## CdMgZnS3 (space group Cc)
LDA results
remark: doubtful: it includes the strain energy of another functional's geometry
mixing energy relative to CdZn<sub>2</sub>S<sub>3</sub> and CdMg<sub>2</sub>S<sub>3</sub> in the Cc structure: 3.575 meV per atom